Calculated properties

anatase cell of 16 TiO2 units with 2 Y and 1 Mo occupying Ti positions, lowest arrangement found, stress-free by DFT-LDA (remark: the same calculation in r2SCAN+rVV10 missed its lab check; the rutile cell is partly reconstructed; the rutile cell can't hold a distortion that may lower it; these methods wrongly put other TiO2 phases below rutile) → energy difference ΔE relative to the rutile structure -13.6 meV per formula unit
In-Zn-O in the amorphous phase (In:Zn at. ratio 2:1), In atom (bonded to 5 O; 3.73 Å from the defect) at an O vacancy holding one H (charge -1; as H on metal; the missing O was bonded to 3 In; nearest metals In at 1.8 Å, In at 2.1 Å, In at 2.7 Å, In at 3.5 Å and In at 3.6 Å) by HSE06 on r2SCAN geometries (remark: such values missed their lab check, which had only other elements; a learned potential made the glass; it may ionize in a larger cell; metals trap two of the electrons, and in HSE06 such forms are almost never as stable as charge +1) → indium-115 quadrupolar coupling C_Q -206 MHz
gaseous Te(NHMe)2, name: bis(methylamido)tellurium by G0W0@ωB97X-D3(BJ)//ωB97X-D3(BJ) (remark: not checked against measurements) → ionisation energy of occupied level 14, counted from the highest, degenerate levels grouped 27.1 eV
InGaZnO4, recoiling O atom, layered, Ga/Zn-ordered structure, axes b < a < c, bonded to 2 Ga and 2 Zn, 182-atom cell at 0 K, kicked along [0.39 -1 -0.17], 62° from pointing at a bonded neighbour, on a line that passes 0.5 Å from the O atom 4.2 Å ahead, one trajectory after a recoil of 14.3 eV by r2SCAN molecular dynamics → final N_vac(Ga) 0.00, final N_vac(In) 0.00, final N_vac(O) 1, final N_vac(Zn) 0.00, number of surviving interstitials, off-site atoms and antisites 2, number of same-species replacements 0.00
SiO2(101) (α-cristobalite, 4.9 single silanols/nm²), band of the C-C stretch of CH3 bonded to C (mixed with the antisymmetric N-C stretch of CH2 bonded to C and N; the highest in wavenumber of 3 such; one mode per cell) at the reacting site after the step O-H* + SiMe3(NEt2) → O-SiMe2(NEt2)* + CH4, 1.6 nm² cell by r2SCAN+rVV10 (remark: such values missed their lab check in r2SCAN+rVV10; the product may have lower forms) → harmonic normal-mode frequency 1075 1/cm
Sc-doped wurtzite Zn0.67Mg0.33O with Sc on 4.17% of cation sites and charge-compensating vacancies on 2.08% of cation sites, stress-free, one quasi-random Zn29Mg16Sc2O48 cell, lowest unconstrained path found for polarization reversal in 48 formula units by HSE06 on r2SCAN+rVV10 geometries → calculated band gap (at the transition state) 3.39 eV
gas-phase dissociation Cr(CO)5(NCMe) → Cr(CO)4(NCMe) + CO, NCMe: acetonitrile by B2GP-PLYP-D3(BJ)//ωB97X-D3(BJ) (remark: not checked against measurements) → BDE at 0 K 1.73 eV
pristine W(110), surface W atom (bonded to 10 W, and to O of the adsorbate; 0.1 Å above the adsorbate-free surface's top heavy atom) beside intact adsorbed MeSO3H, coverage 0.88 per nm² by RPBE ΔSCF on r2SCAN+rVV10 geometries (remark: its lab check passed, but had no case like this; at best metastable, as a reacted form is lower) → W 4f7/2 core-level binding energy relative to E_F (calibrated against one experimental peak) 31.49 eV, E_B(W 4f7/2) − E_B(substrate W 4f7/2) 0.10 eV
monoclinic HfO2, space group P21/c, with Ba on 6.25% and Nb on 12.5% of cation sites, stress-free, one quasi-random Hf26Nb4Ba2O64 cell by r2SCAN+rVV10 → effective coordination number of niobium 6.2, d_mean(Nb), bond length 2.029 Å, effective coordination number of hafnium 6.6, d_mean(Hf), bond length 2.125 Å, effective coordination number of barium 6.7, d_mean(Ba), bond length 2.492 Å
the reaction Ti(cyclo[CCHCHCHCH])(N(CH3)2)3* → Ti(N(CH3)2)3* + cyclo[CCHCHCHCH]* on Si/Ti-terminated C54-TiSi2(131) (axes a < b < c) by harmonic transition-state theory on RPBE//rev-vdW-DF2 (remark: an adsorbate's ring lies on the surface, and has nearly left its metal; the barrier may be too low, as DFT didn't follow the whole path) → log10 of the rate constant of the forward reaction in s⁻¹ at 200 °C 8.2, log10 of the rate constant of the forward reaction in s⁻¹ at 300 °C 9.2, log10 of the rate constant of the forward reaction in s⁻¹ at 400 °C 9.9
pristine InP(110), reaction In(CH3)3(g) → In(CH3)2* + CH3* (dissociative adsorption; In(CH3)2 goes to the P atom and CH3 to the In atom) at two top atoms that face each other across a trough (bare In and bare P), 1.47 nm² cell by r2SCAN+rVV10 (remark: the saddle covers only a later part of the step; the saddle may be that of another motion; charges from the smooth valence density) → Q_Bader (gas-derived atoms, transition state) 0.07 e
amorphous In-Ga oxide (In:Ga = 1:5), O atom (bonded to 2 In and 1 Ga; 2.56 Å from the defect) at interstitial H (charge +1; as a hydroxyl; nearest metals Ga at 2.3 Å, In at 2.6 Å, Ga at 2.7 Å, In at 2.9 Å and In at 2.9 Å) by HSE06 on r2SCAN geometries (remark: such values missed their lab check; a learned potential made the glass) → ¹⁷O NMR quadrupolar coupling parameter C_Q 5.78 MHz
bare monoclinic HfO2(-111), N atom (in C2H6N; bonded to 2 C, and to Hf of the surface; N-C 1.47 Å, N-surface Hf 2.14 Å) of the adsorbed product of the step Hf(NMe2)3* → Hf(NMe2)2* + NMe2* (earlier: Hf(NMe2)4 dissociates at its bond to NMe2), coverage 0.76 per nm² by r2SCAN on r2SCAN+rVV10 geometries (remark: the product may have lower forms) → ground-state partial charge on N from Bader analysis -1.29 e, Q_Bader of N (final state, incl. core-hole charge) -1.21 e, Bader electrons gained by the adsorbate upon core-hole creation (overestimates the charge transfer) 0.27
the second transition state in the aqueous cleavage of the Si-H bond of SiF3-H by HF with H3O⁺, 3 further explicit waters, etchant at 1 mol/L, its parts already together, associative path; at this point: Si-H breaks and H transfer by ωB97M-V/SMD//B3LYP-D4 → bond order (Wiberg) of the Si–H linkage to the departing fragment 0.37, IAO net charge q(Si) of the central atom 1.94 e, IAO charge on the leaving H -0.22 e
SrHfO3-based perovskite alloy with 1 Zn on the Hf sublattice and 2 La on the Sr sublattice per 8 formula units, lowest arrangement found, stress-free, space group P1, pseudocubic axes a ≤ b ≤ c, single domain at 0 K and fixed strain by r2SCAN+rVV10 with PBEsol's Born charges and ε∞ (remark: this method missed its lab check) → average static dielectric constant 27.3, static dielectric tensor component ε_aa 27.4, static dielectric constant along b 27.3, static dielectric constant along c 27.3
SiH2Cl2 adsorbed on fluorinated α-Al2O3(0001), with 5.1 terminal F and 5.1 bridging F per nm², coverage 0.73 per nm², intact by rev-vdW-DF2//r2SCAN+rVV10 (remark: not checked against measurements; at best metastable, as a reacted form is lower in r2SCAN+rVV10) → adsorption energy (negative if bound) -0.37 eV